1. amorphous SiO2 with 4.1 OH per nm², carrying the product of Ru(chd)(CO)3 → Ru(chd)(CO)2* + CO, reaction Ru(chd)(CO)2* + H2 → Ru(chd)(CO)(H2)* + CO (with the co-reactant's H-H bond parted), 1.45 nm² cell: r2SCAN+rVV10 (remark: one patch of a glass that a learned potential made; the precursor's own reaction is doubtful; the slab has a lower form) net Bader charge of the reacting Ru atom at the TS 0.74 e, net Bader charge of the reacting C atom at the TS 1.13 e
2. clean amorphous InGaZnO$_{4}$, C atom (bonded to 3 H and C; 0.9 Å above the adsorbate-free surface's top heavy atom) of intact adsorbed Si(OEt)4, areal coverage of 0.86 per square nanometer: PBEsol ΔSCF on r2SCAN+rVV10 geometries (remark: its lab check passed, but had no case like this; one small patch, and a learned potential made the glass; at best metastable, as a reacted form is lower) C 1s XPS binding energy referred to the vacuum level of the surface before adsorption and calibrated to a single measured peak 290.63 eV